First-principles data

## K1 S8 V5 (C2/m), neutral vacancy on the vanadium sublattice ($\mathrm{v_{V}}$) (site 3 of 3), 28-atom cell
DFT-r2SCAN results
remark: doubtful: the average over energy may be far from the value at the Fermi level itself, and can even change the other way
density of states within about 0.4 eV of the Fermi energy: 0.374 states/eV per atom
degree of spin polarisation around E$_F$: 94.14 %

## CoGa4Al (I4/mcm)
DFT (LDA) results
density of states within about 0.4 eV of the Fermi energy: 0.393 states/eV per atom

## Cu2 Pt3 Ti1 (P2/m)
DFT-r2SCAN results
density of states within about 0.4 eV of the Fermi energy: 0.391 states/eV per atom

## Al1 Fe1 Ir1 Nb1 (F-43m), neutral Ir antisite on the Nb site ($\mathrm{Ir_{Nb}}$), 32-atom cell
DFT (LDA) results
density of states within about 0.4 eV of the Fermi energy: 0.606 states/eV per atom
degree of spin polarisation around E$_F$: 39.47 %
total spin moment per cell: 7.795 μB
maximum local spin moment: 1.531 μB

## Rh3 S8 (R-3)
DFT (LDA) results
density of states within about 0.4 eV of the Fermi energy: 0.348 states/eV per atom

## Rh1 Si2 (C2/m), Ni-for-Rh substitution ($\mathrm{Ni_{Rh}}$), 1 in 12
DFT-r2SCAN results
remark: doubtful
density of states within about 0.4 eV of the Fermi energy: 0.226 states/eV per atom

## Ti5TaSb2 (P-4m2), neutral Ti-on-Sb antisite, 32-atom cell
DFT-PBEsol results
density of states within about 0.4 eV of the Fermi energy: 1.340 states/eV per atom

## La4 Pd1 Zn1 (P4/mcc)
WC results
density of states within about 0.4 eV of the Fermi energy: 1.309 states/eV per atom

## In1 N1 Sc1 Zr2 (P4/mmm), neutral vacancy on the Zr sublattice ($\mathrm{V_{Zr}}$), 30-atom cell
vdW-DF-cx results
density of states within about 0.4 eV of the Fermi energy: 0.569 states/eV per atom

## LaNi2GeN (C2/c), neutral Ge vacancy, 30-atom cell
DFT-HSE06 results
density of states within about 0.4 eV of the Fermi energy: 0.389 states/eV per atom

## MgTi2C (R3m), N substituting for C, 1 in 7
r²SCAN+D3(BJ) results
density of states within about 0.4 eV of the Fermi energy: 0.649 states/eV per atom

## A15 Nb3Sn (Pm-3n), W substituting for Sn, 1 in 8
HISS results
density of states within about 0.4 eV of the Fermi energy: 0.791 states/eV per atom

## Co1 Sn2 (I4/mcm)
DFT (LDA) results
density of states within about 0.4 eV of the Fermi energy: 0.556 states/eV per atom

## Ti2Mo2S7Te (P3m1), neutral Te-on-S antisite (site 6 of 7), 36-atom cell
v2-sregTM results
density of states within about 0.4 eV of the Fermi energy: 0.346 states/eV per atom
degree of spin polarisation around E$_F$: 15.59 %
maximum local spin moment: 0.489 μB

## Pd4 Si3 Sr2 Zn1 (P-4m2)
r²SCAN+rVV10 results
density of states within about 0.4 eV of the Fermi energy: 0.475 states/eV per atom

## Ba2IrPtGe (P4/nmm), Ga substituting for Ge, 25% Ga
r²SCAN+SOC results
density of states within about 0.4 eV of the Fermi energy: 0.358 states/eV per atom

## Al4 Cr2 Zr1 (I4/mmm)
WC results
remark: doubtful: the cells may differ in a second way, such as a distortion that only some of them made, so their differences needn't come from the stated change
density of states within about 0.4 eV of the Fermi energy: 0.740 states/eV per atom

## Mn2GaB2 (Cmmm)
DFT-PBEsol results
density of states within about 0.4 eV of the Fermi energy: 0.652 states/eV per atom
degree of spin polarisation around E$_F$: 13.00 %
maximum local spin moment: 0.388 μB

## C1 In2 La6 O1 (Fm-3m), P-for-C substitution ($\mathrm{P_{C}}$), 1 in 4
BEEF-vdW results
density of states within about 0.4 eV of the Fermi energy: 0.665 states/eV per atom

## Ge2 Si5 Sn7 (Imm2)
HISS results
density of states within about 0.4 eV of the Fermi energy: 0.036 states/eV per atom

## Cd1 O2 Zn3 Zr8 (P1)
vdW-DF-cx results
density of states within about 0.4 eV of the Fermi energy: 0.805 states/eV per atom

## Nb4 Ta3 (I4/mmm), Zr-for-Ta substitution ($\mathrm{Zr_{Ta}}$) (site 1 of 2), 1 in 15
DFT-HSE06 results
density of states within about 0.4 eV of the Fermi energy: 1.164 states/eV per atom

## Au3 Mn2 Pd1 (Cmmm), neutral vacancy on the Mn sublattice ($\mathrm{V_{Mn}}$), 36-atom cell
DFT-PBEsol results
density of states within about 0.4 eV of the Fermi energy: 0.493 states/eV per atom
degree of spin polarisation around E$_F$: -0.54 %
total spin moment per cell: 4.371 μB
maximum local spin moment: 4.064 μB

## NbW3Mo2 (Imma)
r²SCAN+SOC results
density of states within about 0.4 eV of the Fermi energy: 0.423 states/eV per atom

## C4 Si1 Ta2 Zr1 (P3m1), Hf-for-Zr substitution ($\mathrm{Hf_{Zr}}$), 1 in 4
optB88-vdW results
density of states within about 0.4 eV of the Fermi energy: 0.436 states/eV per atom

## Ir1 O1 Ti3 (I4/mcm), neutral vacancy on the Ti sublattice ($\mathrm{V_{Ti}}$) (14-fold site), 30-atom cell
r²SCAN+D3(BJ)-ATM results
density of states within about 0.4 eV of the Fermi energy: 0.670 states/eV per atom

## Au1 Ni2 Sn4 (R-3m)
DFT-r2SCAN results
density of states within about 0.4 eV of the Fermi energy: 0.345 states/eV per atom

## Co1 In1 Se3 Ti1 (P2$_1$/m)
AM05 results
density of states within about 0.4 eV of the Fermi energy: 0.545 states/eV per atom
degree of spin polarisation around E$_F$: -22.57 %
maximum local spin moment: 0.934 μB

## Ca1 Cu6 Sb4 (P3), neutral vacancy on the Sb sublattice ($\mathrm{V_{Sb}}$) (9-fold site), 33-atom cell
DFT (LDA) results
density of states within about 0.4 eV of the Fermi energy: 0.369 states/eV per atom

## Ge3 Pt4 Si1 Y2 (P-4m2), neutral Ar interstitial ($\mathrm{Ar_{i}}$), 30-atom cell
DFT-r2SCAN results
density of states within about 0.4 eV of the Fermi energy: 0.321 states/eV per atom

## RhAl3 (P63/mmc), Ga substituting for Al (3-fold site), 1 in 24
SG4 results
density of states within about 0.4 eV of the Fermi energy: 0.230 states/eV per atom

## Ir1 Ti3 Zr2 (R-3m), Hf-for-Zr substitution ($\mathrm{Hf_{Zr}}$), 1 in 8
DFT-HSE06 results
density of states within about 0.4 eV of the Fermi energy: 0.913 states/eV per atom